Formula  Space group  Case  Functional  Remark  Result
N on O's site in amorphous In-Zn oxide (In:Zn = 2:1)  -  at an O site originally bonded to In at 2.11 Å, In at 2.14 Å, In at 2.16 Å, Zn at 2.39 Å, Fermi level at the conduction band minimum, against ½N2 and ½O2  r2SCAN  a learned potential made the glass; not checked against measurements, and a related check on crystals missed; one site in one model; in a larger cell the conduction band may take its electrons  ΔE<sub>f</sub> (charge +1) 4.88 eV; ΔE<sub>f</sub> (charge -1) 5.17 eV
orthorhombic TiPtSi  Pnma, no. 62  r2SCAN cell and atomic positions, with c > a > b  r2SCAN  -  ρ₀λ product along a (constant mean free path approximation) 131 ×10⁻¹⁶ Ω m²; (ρ₀λ)_b, constant mean free path 77.8 ×10⁻¹⁶ Ω m²; ρλ along the c axis at constant λ 93.1 ×10⁻¹⁶ Ω m²; ρ<sub>0λ</sub> from the directionally averaged conductivity in the constant-mean-free-path approximation 96.1 ×10⁻¹⁶ Ω m²